Calculations on the aqueous cleavage of the Si-N bond of Si(OH)-NH at a corner of the cage Si4(NH)6, whose other corners bear H (a cluster model of silicon nitride) by HF (3 further explicit waters, etchant at 1 mol/L, associative path) with PBE0-D3(BJ)/SMD//B3LYP-D4 (remark: this method missed its lab check) yield a G_rel of the reactant complex (RC) at 25 °C, with the infinitely separated reactants set to zero of -11.6 kJ/mol, a G(TS1) − G(separated reactants) for Si–F formation at 25 °C of 13.7 kJ/mol, a G(adduct intermediate) − G(separated reactants) at 25 °C of -44.7 kJ/mol, a relative free energy of TS2 at 25 °C (Si-N cleavage, separated reactants taken as zero) of -40.2 kJ/mol and a ΔG(separated reactants → product complex) at 25 °C of -110.6 kJ/mol. With ωB97M-V/C-PCM//B3LYP-D4, we obtain for the reaction of HF with Ge(OH)3–OGe(OH)3 (model compound for GeO2) that cleaves the Ge–O linkage in aqueous solution (with 3 extra explicit water molecules and 1 M etchant, via an associative route) (remark: this method missed its lab check) a G_rel of the reactant complex (RC) at 25 °C, with the infinitely separated reactants set to zero of 14.6 kJ/mol, a G(TS1) − G(separated reactants) for Ge–F formation at 25 °C of 34.0 kJ/mol, a ΔG of the first intermediate (adduct) vs. separated reactants at 25 °C of 21.3 kJ/mol, a free energy of intermediate 2 (an adduct) with respect to the isolated reactants at 25 °C of 1.8 kJ/mol, a relative Gibbs energy of TS3 (Ge-O scission, 25 °C, separated reactants = 0) of 15.1 kJ/mol and a ΔG(separated reactants → product complex) at 25 °C of 9.4 kJ/mol. With PBE0-D3(BJ)/SMD//B3LYP-D4, we obtain for Si-Si scission by H2O(l) (Si model cluster: Si(SiH3)(OH)F-SiH3) (associative pathway in pure water, 3 extra explicit H2O) (remark: this method missed its lab check) a G_rel of the reactant complex (RC) at 25 °C, with the infinitely separated reactants set to zero of 7.9 kJ/mol, a ΔG(separated reactants → TS1) for Si-O formation with 2 H transfers at 25 °C of 53.8 kJ/mol, a G(adduct intermediate) − G(separated reactants) at 25 °C of 55.9 kJ/mol, a relative Gibbs energy of TS2 at 25 °C (Si-Si bond cleavage and 3 H transfers, separated reactants = 0) of 79.0 kJ/mol and a ΔG(separated reactants → product complex) at 25 °C of -91.6 kJ/mol. Calculations on splitting of SiF3–CH3 (a cluster mimicking low-k organosilica) at the Si–C bond by F⁻ in water (with 2 extra explicit water molecules and 1 M etchant, via an associative route) with r2SCAN-D4/SMD//B3LYP-D4 (remark: this method missed its lab check) yield a G_rel of the reactant complex (RC) at 25 °C, with the infinitely separated reactants set to zero of 33.5 kJ/mol, a G(adduct intermediate) − G(separated reactants) at 25 °C of -20.3 kJ/mol, a Gibbs energy of the second transition state relative to the separated reactants (Si-O forms, Si-C breaks and H transfer, 25 °C) of 95.3 kJ/mol and a ΔG(separated reactants → product complex) at 25 °C of -124.4 kJ/mol. Calculations on the aqueous cleavage of the Si-N bond of Si(NH2)3-N(SiH3)2 (a cluster model of silicon nitride) by OH⁻ with N(CH3)4⁺ (3 further explicit waters, etchant at 1 mol/L, its parts already together, associative path) with ωB97M-V/C-PCM//B3LYP-D4 (remark: this method missed its lab check) yield a G_rel of the reactant complex (RC) at 25 °C, with the infinitely separated reactants set to zero of 28.9 kJ/mol, a G(TS1) − G(separated reactants) for Si–O formation at 25 °C of 54.1 kJ/mol, a G(adduct intermediate) − G(separated reactants) at 25 °C of 31.3 kJ/mol, a G_rel of transition state 2 (H transfer and Si–N bond rupture, 25 °C, zero at the isolated reactants) of 56.1 kJ/mol and a ΔG(separated reactants → product complex) at 25 °C of -28.9 kJ/mol. With r2SCAN-D4/SMD//B3LYP-D4, we obtain for the aqueous cleavage of the Y-O bond of YCl2(H2O)-OY(OH)2(H2O) (a cluster model of Y2O3) by water (3 further explicit waters, in pure water, hydrolysis) (remark: this method missed its lab check; includes the metal's uptake of water; the metal may hold too few waters; forms with a further bridge, which can be much lower, were left out) a G_rel of the reactant complex (RC) at 25 °C, with the infinitely separated reactants set to zero of -90.1 kJ/mol, a free energy change from the separate reactants to the Y-O bond-breaking transition state at 25 °C of -55.9 kJ/mol and a ΔG(separated reactants → product complex) at 25 °C of -74.4 kJ/mol. With r2SCAN-D4/SMD//B3LYP-D4, we obtain for the aqueous cleavage of the Si-O bond of Si(CH3)(OCH3)(CH2OC(O)(C(CH3)(=CH2)))-OCH3 by OH⁻ (3 further explicit waters, etchant at 1 mol/L, associative path) (remark: this method missed its lab check) a G_rel of the reactant complex (RC) at 25 °C, with the infinitely separated reactants set to zero of 28.2 kJ/mol, a G(TS1) − G(separated reactants) for Si–O formation at 25 °C of 54.0 kJ/mol, a G(adduct intermediate) − G(separated reactants) at 25 °C of 22.5 kJ/mol, a relative free energy of TS2 at 25 °C (Si-O cleavage, separated reactants taken as zero) of 39.2 kJ/mol and a ΔG(separated reactants → product complex) at 25 °C of -19.1 kJ/mol. Calculations on the aqueous cleavage of the Si-C bond of Si(OH)2F-CH2SiH3 (a cluster model of SiC or SiCO) by HF (3 further explicit waters, etchant at 1 mol/L, direct path with no adduct) with DLPNO-CCSD(T)/CBS//B3LYP-D4 plus ωB97M-V/SMD solvation (remark: this method missed its lab check) yield a G_rel of the reactant complex (RC) at 25 °C, with the infinitely separated reactants set to zero of 22.9 kJ/mol, a Gibbs energy of the transition state relative to the separated reactants (Si-F forms, Si-C breaks and 3 H transfers, 25 °C) of 162.8 kJ/mol and a ΔG(separated reactants → product complex) at 25 °C of -76.3 kJ/mol. With LC-ωPBE-D3(BJ)/SMD//B3LYP-D4, we obtain for the aqueous SiF3-OB(OH)2 + H2O reaction (Si-O cleavage, borosilicate glass cluster model) (associative pathway in pure water, 3 extra explicit H2O) (remark: this method missed its lab check) a G_rel of the reactant complex (RC) at 25 °C, with the infinitely separated reactants set to zero of 13.9 kJ/mol, a G(TS1) − G(separated reactants) for Si–O formation at 25 °C of 30.9 kJ/mol, a ΔG of the first intermediate (adduct) vs. separated reactants at 25 °C of 5.5 kJ/mol, a free energy of intermediate 2 (an adduct) with respect to the isolated reactants at 25 °C of 1.8 kJ/mol, a Gibbs energy ΔG of transition state 3 (hydrogen transfer step) with respect to infinitely separated reactants at 25 °C of 17.1 kJ/mol and a free energy of adduct intermediate IM3 with respect to the isolated reactants at 25 °C of 18.2 kJ/mol. Calculations on the aqueous cleavage of the Si-N bond of Si(OH)3-NHSi(OH)3 (a cluster model of silicon nitride) by F⁻ (3 further explicit waters, etchant at 1 mol/L, associative path) with ωB97M-V/C-PCM//B3LYP-D4 (remark: this method missed its lab check) yield a G_rel of the reactant complex (RC) at 25 °C, with the infinitely separated reactants set to zero of -1.9 kJ/mol, a G(TS1) − G(separated reactants) for Si–F formation at 25 °C of 27.1 kJ/mol, a ΔG of the first intermediate (adduct) vs. separated reactants at 25 °C of 13.7 kJ/mol, a Gibbs free energy change from the isolated reactants to the second transition state (hydrogen transfer) at 25 °C of 41.0 kJ/mol, a free energy of intermediate 2 (an adduct) with respect to the isolated reactants at 25 °C of 7.3 kJ/mol and a Gibbs free energy of TS3 (Si-N bond cleavage and H transfer) relative to the separated reactants at 25 °C of 21.5 kJ/mol. With ωB97M-V/SMD//B3LYP-D4, we obtain for the aqueous cleavage of the Si-Si bond of SiH(OSiH3)2-SiH3 (a cluster model of silicon's native oxide) by water (associative pathway in pure water, 3 extra explicit H2O) (remark: this method missed its lab check) a G_rel of the reactant complex (RC) at 25 °C, with the infinitely separated reactants set to zero of 27.6 kJ/mol, a ΔG(separated reactants → TS1) for Si-O formation with 2 H transfers at 25 °C of 82.2 kJ/mol, a ΔG of the first intermediate (adduct) vs. separated reactants at 25 °C of 74.8 kJ/mol, a ΔG(TS2, Si–Si cleavage) vs. separated reactants at 25 °C of 99.5 kJ/mol, a G(INT2) − G(separated reactants) at 25 °C (bond broken, new group on the center) of 65.7 kJ/mol and a ΔG(separated reactants → product complex) at 25 °C of -107.2 kJ/mol. Calculations on the aqueous cleavage of the Ge-H bond of GeH(GeH3)2-H (a cluster model of germanium) by water (helped by H3PO4) (with 3 extra water molecules treated explicitly, 1 mol L⁻¹ etchant, direct pathway involving no adduct) with LC-ωPBE-D3(BJ)/SMD//B3LYP-D4 (remark: this method missed its lab check; a structure keeps a stray imaginary mode) yield a G_rel of the reactant complex (RC) at 25 °C, with the infinitely separated reactants set to zero of 21.0 kJ/mol. Calculations on NH3-assisted hydrolysis of the W–O bond in the WO3 cluster model WO2(OH)-OWO2OH in aqueous solution (extra explicit H2O: 3, etchant: 1 mol/L, reaction type: hydrolysis) with LC-ωPBE-D3(BJ)/SMD//B3LYP-D4 (remark: this method missed its lab check; includes the metal's uptake of water; the metal may hold too few waters; forms with a further bridge, which can be much lower, were left out) yield a G_rel of the reactant complex (RC) at 25 °C, with the infinitely separated reactants set to zero of -87.7 kJ/mol, a free energy change from the separate reactants to the W-O bond-breaking transition state at 25 °C of -36.1 kJ/mol and a ΔG(separated reactants → product complex) at 25 °C of -49.4 kJ/mol. With ωB97M-V/C-PCM//B3LYP-D4, we obtain for F⁻ attack on a Si(OH)3-NHCH3 cluster representing SiCN with Si–N bond rupture in aqueous medium (with 3 extra explicit water molecules and 1 M etchant, via an associative route) (remark: this method missed its lab check) a G_rel of the reactant complex (RC) at 25 °C, with the infinitely separated reactants set to zero of 28.5 kJ/mol, a G(TS1) − G(separated reactants) for Si–F formation at 25 °C of 43.2 kJ/mol, a ΔG of the first intermediate (adduct) vs. separated reactants at 25 °C of 34.6 kJ/mol, a Gibbs free energy change from the isolated reactants to the second transition state (hydrogen transfer) at 25 °C of 34.5 kJ/mol, a free energy of intermediate 2 (an adduct) with respect to the isolated reactants at 25 °C of 14.4 kJ/mol and a Gibbs energy ΔG of transition state 3 (hydrogen transfer step) with respect to infinitely separated reactants at 25 °C of 25.0 kJ/mol. Calculations on the reaction of aqueous HF with Si(GeH3)2F-H (a cluster model of SiGe) that breaks the Si-H bond (with 3 extra explicit water molecules and 1 M etchant, via an associative route) with LC-ωPBE-D3(BJ)/SMD//B3LYP-D4 (remark: this method missed its lab check) yield a G_rel of the reactant complex (RC) at 25 °C, with the infinitely separated reactants set to zero of 26.7 kJ/mol, a Gibbs free energy of the first transition state (Si-F bond formation and H transfer) relative to the separated reactants at 25 °C of 28.1 kJ/mol, a G(adduct intermediate) − G(separated reactants) at 25 °C of 26.3 kJ/mol, a ΔG(separated reactants → TS2) for Si–H bond cleavage with transfer of H at 25 °C of 67.2 kJ/mol and a ΔG(separated reactants → product complex) at 25 °C of -51.2 kJ/mol. With PBE0-D3(BJ)/SMD//B3LYP-D4, we obtain for the oxidation of the Si–Ge bond in Si(OSiH3)(GeH3)2-GeH3 (a cluster model of SiGe beneath its native oxide) by HO2⁻ in aqueous solution (3 additional explicit water molecules, 1 M etchant, stepwise oxidation) (remark: this method missed its lab check) a G_rel of the reactant complex (RC) at 25 °C, with the infinitely separated reactants set to zero of 25.1 kJ/mol, a G(adduct intermediate) − G(separated reactants) at 25 °C of 8.2 kJ/mol, a Gibbs free energy of TS2 (Ge–O bond formation, Si–Ge and O–O bond cleavage, H transfer) relative to the separated reactants at 25 °C of 13.1 kJ/mol and a ΔG(separated reactants → product complex) at 25 °C of -427.8 kJ/mol.